Simulation summary

[PBE+D3(BJ)] Sb2SeSTe [Pm]: hole effective mass (harmonic mean over directions) = 0.201 m0, mixing enthalpy with respect to R3m Sb2Se2Te and R3m Sb2S2Te = 4.461 meV per atom
[r²SCAN] LiCuGa2Se4 [I-4]: a = 5.702 Å, cell length c = 11.04 Å
[rev-vdW-DF2] SeS3 [Im-3m]: electronic DOS in a window of about ±0.4 eV centered on the Fermi energy = 0.506 states/eV per atom
[GGA-PBE] TaCrMoC3 [P3m1], B(C) defect (next to 3 Cr and 3 Mo), 1-in-12 doping, with +1% equibiaxial strain parallel to (0001): electronic DOS in a window of about ±0.4 eV centered on the Fermi energy = 0.541 states/eV per atom, near-EF spin polarization = -1.48 %, total spin moment per cell = 1.311 μB, maximum atom-resolved spin moment = 1.113 μB
[GGA-PBE] (1 0 0) Sc5AlN6 surface [C2/m], film thickness 20.1 Å: γ_surf = 1.1 J m⁻²
[GGA-PBE] AlWCN [P3m1] (remark: without LO-TO splitting): ω_max(Γ) = 745 1/cm
[PET-OMAD-S (machine-learned potential)] NbTi3C4 [Pmmm]: ΔEf = -0.9 eV atom⁻¹
[PET-MAD-S 1.6 (machine-learned potential)] IrCu2Al3 [Cmmm], Va(Ir)[0] defect, 24-atom simulation cell, with respect to the elemental phases: ΔEf = 1.9 eV